DFT results

Crystal & Space group & Method & Formation energy from the elements [eV atom⁻¹] \\
\hline
GeSi11 & P3m1 & r2SCAN+SOC & 0.00 \\